DFT results

rutile HfO2 [P42/mnm]
functional: PBEsol
calculated smallest valence-to-conduction band gap at the same k-point: 3.886 eV
experiment: HfO2 (phase not stated): smallest direct gap = 5.9 eV

BaNb2O6Sr [P4/mmm, tetragonal]
functional: PBEsol
atomic volume: 13.2 Å^3/atom

NbSi4Zr [C2/m, monoclinic]
functional: r²SCAN
mean density of states in a window of roughly ±0.4 eV centred on E_F: 0.368 states/eV per atom

Mg4SSe2Te [Cm, monoclinic]
functional: PBEsol
atomic volume: 26.8 Å^3/atom

β-SbO2 [C2/c]
functional: PBEsol
calculated E_g: 2.26 eV
experiment: SbO2 (phase not stated): optical gap = 2.95 eV (UV spectroscopy)

AuCuIn2Sn4 [P-3m1, trigonal], under biaxial strain of -1.6% in the (10-10) plane
functional: r²SCAN
c-axis length: 11.53 angstrom
crystal density: 8.127 g/cm3
average nearest-neighbor distance ⟨d_NN⟩: 2.783 angstrom
distance from gold to the closest atom in its first coordination shell: 2.824 angstrom
longest Au bond length in the first coordination shell: 2.981 angstrom
strain along the (10-10) plane normal: 1.798 %

Al2TaNbO8 [Cm], -3% biaxial strain in the (001) plane, other dimensions held
functional: PBE
average electron effective mass: 2.60 m0

Al2PSb [P4/mmm, tetragonal], at p = 3 GPa
functional: PBEsol
atomic volume: 19.1 Å^3/atom